Q: What does optB88-vdW give for a (100)-oriented surface of tetragonal tungsten disilicide (I4/mmm) (d_slab = 9.7 Å)?
A: The surface energy is 2.72 J/m².

Q: What does BLYP give for a (11-20)-oriented surface of LuO3Y (P3m1) (d_slab = 5.4 Å) (remark: doubtful: it includes the strain energy of another functional's geometry)?
A: The surface energy is 1.34 J/m².

Task: estimate the DFT-r2SCAN result for a (100)-oriented surface of Ir2Si2Y (I4/mmm) (d_slab = 10.0 Å).
Answer: surface energy 2.24 J/m²

Q: What does DFT (LDA) give for a (001)-oriented surface of GeTe (germanium telluride) (Pnma) (d_slab = 6.4 Å) (remark: doubtful: it includes the strain energy of another functional's geometry)?
A: The surface energy is 0.56 J/m².

Task: estimate the DFT-r2SCAN result for a (11-20)-oriented surface of ordered YGa0.5In0.5N2 (R-3m) (d_slab = 6.7 Å).
Answer: surface energy 1.62 J/m²

Q: What does DFT-PBE give for the (11-20) surface of MgZnO2 (P3m1) (9.9 Å film)?
A: The surface energy is 1.11 J/m².

Task: estimate the PET-OMat-S (machine-learned potential) result for a (10-10)-oriented surface of hexagonal GaInO3 (d_slab = 8.6 Å).
Answer: surface energy 0.85 J/m²

Q: What does PBE+D3(BJ) give for a (101)-oriented surface of Bi2O2Te (bismuth oxytelluride) (I4/mmm) (d_slab = 11.5 Å) (remark: doubtful: it includes the strain energy of another functional's geometry)?
A: The surface energy is 0.70 J/m².

Task: estimate the MACE-MPA-0+D3(BJ) (machine-learned potential) result for the (010) surface of CdZnO2 (Pmc21) (18.2 Å film).
Answer: surface energy 1.01 J/m²

Q: What does PBE+D3(BJ) give for a (11-20)-oriented surface of 6R-calcium disilicide (d_slab = 9.7 Å) (remark: doubtful: it includes the strain energy of another functional's geometry)?
A: The surface energy is 1.20 J/m².

Q: What does DFT-r2SCAN give for a (010)-oriented surface of Si2N2O (disilicon dinitride oxide) (Cmc2_1) (d_slab = 11.1 Å)?
A: The surface energy is 2.29 J/m².

Q: What does DFT-r2SCAN give for a (010)-oriented surface of MoSi6W2 (Fmmm) (d_slab = 11.8 Å) (remark: doubtful: it includes the strain energy of another functional's geometry)?
A: The surface energy is 2.59 J/m².

Q: What does SevenNet-0 (machine-learned potential) give for a (010)-oriented surface of ordered Sn0.4Ge0.6Se0.4Te0.6 (Cm) (d_slab = 4.2 Å)?
A: The surface energy is 0.14 J/m².

Task: estimate the PET-OMAD-S (machine-learned potential) result for a (11-20)-oriented surface of ordered SnSi1.5Ge0.5C2 (P3m1) (d_slab = 5.2 Å).
Answer: surface energy 1.34 J/m²

Task: estimate the DFT-PBE result for a (010)-oriented surface of M'-yttrium tantalate (P2/c) (d_slab = 10.8 Å) (remark: doubtful: it includes the strain energy of another functional's geometry).
Answer: surface energy 0.60 J/m²

Q: What does DFT-r2SCAN give for the (010) surface of ZrTiSi2 (Pmn21) (20.3 Å film)?
A: The surface energy is 2.54 J/m².

Q: What does DFT-PBE give for a (001)-oriented surface of Mo2Si6W (C222) (d_slab = 13.2 Å)?
A: The surface energy is 1.93 J/m².

Task: estimate the DFT-PBEsol result for a (11-20)-oriented surface of ordered Mg0.5Cd0.5Te (R3m) (d_slab = 9.2 Å).
Answer: surface energy 0.31 J/m²

Q: What does DFT-r2SCAN give for the (100) surface of Mo2AsP (Pmn21) (5.0 Å film) (remark: doubtful: it includes the strain energy of another functional's geometry)?
A: The surface energy is 1.74 J/m².

Q: What does PET-OMAD-S (machine-learned potential) give for a (100)-oriented surface of Ag3Pd (I4/mmm) (d_slab = 6.2 Å)?
A: The surface energy is 1.30 J/m².

Q: What does PET-MAD-S 1.6 (machine-learned potential) give for a (100)-oriented surface of gamma-CuTi (P4/nmm) (d_slab = 7.8 Å)?
A: The surface energy is 2.34 J/m².

Task: estimate the AM05 result for a (11-20)-oriented surface of Cd2FN (R-3m) (d_slab = 3.5 Å).
Answer: surface energy 0.99 J/m²

Task: estimate the DFT-PBEsol result for a (110)-oriented surface of Cl6CsPtRb (F-43m) (d_slab = 14.7 Å) (remark: doubtful: it includes the strain energy of another functional's geometry).
Answer: surface energy 0.16 J/m²

Task: estimate the DFT-PBE result for a (11-20)-oriented surface of ordered FeSe0.5Te0.5 (P-6m2) (d_slab = 4.0 Å).
Answer: surface energy 0.28 J/m²